DFT results

TiHf3C2N2(110) surface [P4mm], 4.5 Å thick layer by DFT (PBE) → surface energy 1.61 J/m2